At the r²SCAN level, AlCo2Si2 in P-3m1, trigonal shows a DOS(E_F) of 0.28 per eV per atom.
According to r²SCAN, Sn2Au3Ge in Cmc21, orthorhombic has a DOS(E_F) of 0.40 per eV per atom.
At the r²SCAN level, LaPd2Al8 in C2/m shows a DOS(E_F) of 0.18 per eV per atom.
According to r2SCAN+rVV10, PuInCsSe3 in P21/m, monoclinic has a DOS(E_F) of 0.41 per eV per atom.
According to r²SCAN, Ni2Co in P21/m, monoclinic has a DOS(E_F) of 1.07 per eV per atom.
At the r²SCAN level, Li2MnInS4 in P2/m shows a DOS(E_F) of 0.22 per eV per atom.
According to r²SCAN, SnZnPt6 in P4/mmm, tetragonal has a DOS(E_F) of 0.74 per eV per atom.
According to r²SCAN, Cu4Ni5 in I4/mmm, tetragonal has a DOS(E_F) of 0.95 per eV per atom.
At the r²SCAN level, ZnFe2Hf3 in P4/mmm, tetragonal shows a DOS(E_F) of 0.49 per eV per atom.
At the r²SCAN level, Ga2Zn5Ca in Immm, orthorhombic shows a DOS(E_F) of 0.22 per eV per atom.
According to r²SCAN, Ba3Ga2Sn4 in C2/m has a DOS(E_F) of 0.50 per eV per atom.
According to r2SCAN+rVV10, Sr3Pd4Sb4 in Immm has a DOS(E_F) of 0.41 per eV per atom.